Task: estimate the DFT (r2SCAN) result for TlPr23As8O48 [P1].
Answer: crystal density 6.26 g/cm^3 and formation energy with respect to competing phases 50 meV/atom

Task: estimate the DFT (r2SCAN) result for CoSi4 [P-3m1].
Answer: total magnetic moment per atom 0.0 μ_B/atom

Task: estimate the DFT (r2SCAN) result for ScMnSi [Pnma].
Answer: largest atomic magnetic moment 3.36 Bohr magnetons, magnetic polarization J 0.00 T and abs((N_↑ − N_↓)/(N_↑ + N_↓)) at EF 0.00 %

Task: estimate the DFT (r2SCAN) result for Fe15Cu5Al9 [Cmmm].
Answer: mean atomic volume 12 A^3/atom